Computed values

Mn2NiAl3 (P4/mmm); PBEsol+DMFT; largest local d moment surviving at long times in the paramagnet 2.496 μB; largest instantaneous d-shell magnetic moment 2.923 μB